{"compound": "Cd2HgSeTe2", "space_group": "P3m1", "system": "Bi substituting for Se, 1 in 4", "method": "DFT (PBEsol)", "remark": "doubtful", "total spin magnetic moment of the cell [μB]": 0.329, "maximum site-projected spin moment [μB]": 0.063}
{"compound": "ordered Mg0.75Zn0.25O", "space_group": "Pm-3m, #221", "system": "point defect V_Mg×, periodic cell with 32 atoms", "method": "DFT (PBE)", "remark": "doubtful: the moment doesn't fit the electron count, so bands are partly filled on this k-mesh", "total spin magnetic moment of the cell [μB]": 0.961, "maximum site-projected spin moment [μB]": 0.060}
{"compound": "ordered YSc0.5In1.5N3", "space_group": "C2, #5", "system": "point defect C_N (site 3 of 3), 5.56% C-doped", "method": "DFT (r2SCAN)", "total spin magnetic moment of the cell [μB]": 1, "maximum site-projected spin moment [μB]": 0.267}
{"compound": "ordered Mg0.5Cd0.5Te", "space_group": "P3m1, #156", "system": "point defect Sb_Te (site 4 of 6), 1 in every 18 substituted", "method": "DFT (r2SCAN)", "remark": "doubtful: the moment doesn't fit the electron count, so bands are partly filled on this k-mesh", "total spin magnetic moment of the cell [μB]": 0.546, "maximum site-projected spin moment [μB]": 0.116}
{"compound": "Ti2N2ClBr", "space_group": "R3m", "system": "S substituting for Cl, 1 in 4", "method": "DFT (LDA)", "remark": "doubtful", "total spin magnetic moment of the cell [μB]": 0.103, "maximum site-projected spin moment [μB]": 0.036}
{"compound": "RbH", "space_group": "I4/mmm", "system": "neutral Rb interstitial, under -2% of biaxial strain in the (001) plane, 32-atom cell", "method": "hybrid DFT (HSE06)", "remark": "doubtful", "total spin magnetic moment of the cell [μB]": 1}
{"compound": "AgHF2 (silver bifluoride)", "space_group": "R-3m, #166", "system": "point defect O_F, 1 in every 16 substituted", "method": "DFT (r2SCAN)", "total spin magnetic moment of the cell [μB]": 1, "maximum site-projected spin moment [μB]": 0.181}
{"compound": "layered perovskite potassium tetrafluoronickelate(II)", "system": "point defect K_i×, periodic cell with 28 atoms", "method": "DFT (PBEsol)", "remark": "doubtful", "total spin magnetic moment of the cell [μB]": 0.085, "maximum site-projected spin moment [μB]": 1.418}
{"compound": "MnAl2Te4", "space_group": "Fmm2, #42", "system": "point defect Ag_Mn, 1 in every 4 substituted", "method": "DFT (PBEsol)", "remark": "doubtful: the moment doesn't fit the electron count, so bands are partly filled on this k-mesh", "total spin magnetic moment of the cell [μB]": 4.916, "maximum site-projected spin moment [μB]": 4.068}
{"compound": "ScF3 (scandium fluoride)", "space_group": "Pm-3m, #221", "system": "point defect H_i×, periodic cell with 32 atoms", "method": "DFT (r2SCAN)", "total spin magnetic moment of the cell [μB]": 1, "maximum site-projected spin moment [μB]": 0.382}
{"compound": "ordered Cd0.5Zn0.5S0.5Se0.5", "space_group": "P3m1, #156", "system": "point defect P_Se (next to 3 Cd and 1 Zn), 1 in every 8 substituted", "method": "hybrid DFT (HSE06)", "remark": "doubtful", "total spin magnetic moment of the cell [μB]": 0.000, "maximum site-projected spin moment [μB]": 0.000}
{"compound": "antifluorite Li2Se", "space_group": "Fm-3m", "system": "Cl substituting for Se, 1 in 16", "method": "DFT (LDA)", "remark": "doubtful", "total spin magnetic moment of the cell [μB]": 0.000, "maximum site-projected spin moment [μB]": 0.000}
{"compound": "ordered Ge0.5Si0.5O2", "space_group": "Cmmm, #65", "system": "point defect N_O (next to 1 Ge and 2 Si), doped with 6.25% nitrogen and biaxially strained by +2% in the (001) plane (tetragonal {001})", "method": "DFT (PBE)", "total spin magnetic moment of the cell [μB]": 1, "maximum site-projected spin moment [μB]": 0.561}
{"compound": "ordered AlP0.75As0.25", "space_group": "R3m, #160", "system": "point defect Ge_P (site 2 of 3), 1 in every 12 substituted", "method": "DFT (r2SCAN)", "remark": "doubtful: the moment doesn't fit the electron count, so bands are partly filled on this k-mesh", "total spin magnetic moment of the cell [μB]": 0.781, "maximum site-projected spin moment [μB]": 0.194}
{"compound": "LiBiF6 (lithium hexafluorobismuthate)", "space_group": "R-3, #148", "system": "point defect V_Li×, periodic cell with 32 atoms", "method": "DFT (PBE)", "total spin magnetic moment of the cell [μB]": 1, "maximum site-projected spin moment [μB]": 0.093}
{"compound": "ordered Mg0.2Zn0.8S0.8Se0.2", "space_group": "Cm, #8", "system": "point defect Sb_S (site 2 of 4), 1 in every 12 substituted", "method": "DFT (PBEsol)", "remark": "doubtful: the moment doesn't fit the electron count, so bands are partly filled on this k-mesh", "total spin magnetic moment of the cell [μB]": 0.751, "maximum site-projected spin moment [μB]": 0.167}